{"formula": "gaseous Ni(CO)2(NH3)", "case": "name: amminedicarbonylnickel", "xc": "PBE0-D3(BJ)//ωB97X-D3(BJ)", "remark": "not checked against measurements; the double hybrid and the other functionals disagree", "vertical ionization energy [eV]": 7.05, "adiabatic ionization energy [eV]": 6.53}
{"formula": "gaseous Zn(iPr)", "case": "name: isopropylzinc", "xc": "ωB97M-V//ωB97X-D3(BJ)", "remark": "not checked against measurements", "vertical ionization energy [eV]": 6.86, "adiabatic ionization energy [eV]": 6.76, "vertical electron affinity [eV]": 0.72, "adiabatic electron affinity [eV]": 0.80, "anion vertical detachment energy [eV]": 0.86}
{"formula": "gaseous TiCl2I", "case": "name: dichloroiodotitanium", "xc": "ωB97M-V//ωB97X-D3(BJ)", "remark": "unsure, as CCSD(T) disagrees", "vertical ionization energy [eV]": 9.17}
{"formula": "gaseous PtCl(CO)2", "case": "name: dicarbonylchloroplatinum", "xc": "r2SCAN-D4//ωB97X-D3(BJ)", "remark": "not checked against measurements", "vertical ionization energy [eV]": 8.77, "adiabatic ionization energy [eV]": 8.51, "vertical electron affinity [eV]": 2.24, "adiabatic electron affinity [eV]": 3.14, "anion vertical detachment energy [eV]": 3.78}
{"formula": "gaseous Mg(NEtMe)(OH)", "case": "name: (ethylmethylamido)(hydroxo)magnesium", "xc": "r2SCAN-D4//ωB97X-D3(BJ)", "remark": "not checked against measurements", "vertical ionization energy [eV]": 7.25, "adiabatic ionization energy [eV]": 7.02, "adiabatic electron affinity [eV]": 0.48, "anion vertical detachment energy [eV]": 1.08}
{"formula": "gaseous VS2", "case": "name: vanadium disulfide", "xc": "ωB97M-V//ωB97X-D3(BJ)", "remark": "not checked against measurements; the double hybrid and the other functionals disagree; spin-contaminated", "vertical ionization energy [eV]": 8.82}
{"formula": "gaseous GeS", "case": "name: germanium monosulfide", "xc": "r2SCAN-D4//ωB97X-D3(BJ)", "remark": "this method's mean absolute error is over its lab check's limit", "vertical ionization energy [eV]": 10.30}
{"formula": "gaseous Ti(OiPr)2", "case": "name: diisopropoxotitanium", "xc": "r2SCAN-D4//ωB97X-D3(BJ)", "remark": "not checked against measurements", "vertical ionization energy [eV]": 6.38, "adiabatic ionization energy [eV]": 6.06, "vertical electron affinity [eV]": 0.30, "adiabatic electron affinity [eV]": 0.35, "anion vertical detachment energy [eV]": 0.37}
{"formula": "gaseous Si(GeH3)F3", "case": "name: trifluoro(germyl)silane", "xc": "PBE0-D3(BJ)//ωB97X-D3(BJ)", "vertical ionization energy [eV]": 11.46}
{"formula": "gaseous CoI2", "case": "name: cobalt diiodide", "xc": "PBE0-D3(BJ)//ωB97X-D3(BJ)", "remark": "not checked against measurements", "vertical ionization energy [eV]": 9.26, "adiabatic electron affinity [eV]": 2.74}
{"formula": "gaseous MeCHO", "case": "name: acetaldehyde", "xc": "PBE0-D3(BJ)//ωB97X-D3(BJ)", "vertical ionization energy [eV]": 10.07, "adiabatic ionization energy [eV]": 9.96}
{"formula": "gaseous Ge(OEt)", "case": "name: ethoxogermanium", "xc": "r2SCAN-D4//ωB97X-D3(BJ)", "remark": "not checked against measurements", "vertical ionization energy [eV]": 6.91, "adiabatic ionization energy [eV]": 6.45, "vertical electron affinity [eV]": 0.66, "adiabatic electron affinity [eV]": 0.82, "anion vertical detachment energy [eV]": 0.94}
{"formula": "gaseous Me2S", "case": "name: dimethyl sulfide", "xc": "CCSD(T)//ωB97X-D3(BJ)", "vertical ionization energy [eV]": 8.74, "adiabatic ionization energy [eV]": 8.65}
{"formula": "gaseous InI", "case": "name: indium monoiodide", "xc": "CCSD(T)//ωB97X-D3(BJ)", "remark": "not checked against measurements", "vertical ionization energy [eV]": 8.71, "adiabatic electron affinity [eV]": 0.68}
{"formula": "gaseous Mg(NH2)(NEt2)", "case": "name: amido(diethylamido)magnesium", "xc": "B2GP-PLYP-D3(BJ)//ωB97X-D3(BJ)", "remark": "not checked against measurements", "vertical ionization energy [eV]": 7.34, "adiabatic ionization energy [eV]": 7.07, "adiabatic electron affinity [eV]": 0.14, "anion vertical detachment energy [eV]": 0.86}
{"formula": "gaseous BH(NH2)", "case": "name: amidohydridoboron", "xc": "B2GP-PLYP-D3(BJ)//ωB97X-D3(BJ)", "remark": "not checked against measurements", "vertical ionization energy [eV]": 8.05, "adiabatic ionization energy [eV]": 6.88}
{"formula": "gaseous Ge(NMe2)3", "case": "name: tris(dimethylamido)germanium", "xc": "ωB97M-V//ωB97X-D3(BJ)", "remark": "not checked against measurements", "vertical ionization energy [eV]": 6.48, "adiabatic ionization energy [eV]": 5.60, "vertical electron affinity [eV]": 0.87, "adiabatic electron affinity [eV]": 1.87, "anion vertical detachment energy [eV]": 2.49}
{"formula": "gaseous BMe(NH3)", "case": "name: ammine(methyl)boron", "xc": "r2SCAN-D4//ωB97X-D3(BJ)", "remark": "not checked against measurements", "vertical ionization energy [eV]": 6.00, "adiabatic ionization energy [eV]": 5.54}
{"formula": "gaseous Sb(vinyl)Cl2", "case": "name: dichloro(vinyl)antimony", "xc": "B2GP-PLYP-D3(BJ)//ωB97X-D3(BJ)", "remark": "not checked against measurements", "vertical ionization energy [eV]": 9.68, "adiabatic ionization energy [eV]": 9.25, "vertical electron affinity [eV]": 0.12, "adiabatic electron affinity [eV]": 1.71, "anion vertical detachment energy [eV]": 3.20}
{"formula": "gaseous Mo(NtBu)H", "case": "name: (tert-butylimido)hydridomolybdenum", "xc": "r2SCAN-D4//ωB97X-D3(BJ)", "remark": "not checked against measurements", "vertical ionization energy [eV]": 7.52, "adiabatic ionization energy [eV]": 6.46, "vertical electron affinity [eV]": 0.57}
{"formula": "gaseous TaI", "case": "name: tantalum monoiodide", "xc": "PBE0-D3(BJ)//ωB97X-D3(BJ)", "remark": "not checked against measurements; a ground state's spin is unsure", "vertical ionization energy [eV]": 7.04, "adiabatic ionization energy [eV]": 6.97}
{"formula": "gaseous HfMeCl", "case": "name: chloro(methyl)hafnium", "xc": "PBE0-D3(BJ)//ωB97X-D3(BJ)", "remark": "not checked against measurements", "vertical ionization energy [eV]": 7.18, "adiabatic ionization energy [eV]": 6.79, "vertical electron affinity [eV]": 0.73, "adiabatic electron affinity [eV]": 0.80, "anion vertical detachment energy [eV]": 0.99}
{"formula": "gaseous GeH2(OMe2)", "case": "name: (dimethyl ether)dihydridogermanium", "xc": "CCSD(T)//ωB97X-D3(BJ)", "remark": "not checked against measurements", "vertical ionization energy [eV]": 8.14, "adiabatic ionization energy [eV]": 7.36, "adiabatic electron affinity (the anion is in loosely held pieces) [eV]": 0.59, "anion vertical detachment energy (the anion is in loosely held pieces) [eV]": 1.28}
{"formula": "gaseous TiF(OH)2", "case": "name: fluorodihydroxotitanium", "xc": "ωB97M-V//ωB97X-D3(BJ)", "remark": "not checked against measurements", "vertical ionization energy [eV]": 8.40, "adiabatic ionization energy [eV]": 8.06, "vertical electron affinity [eV]": 0.16, "adiabatic electron affinity [eV]": 0.41, "anion vertical detachment energy [eV]": 0.96}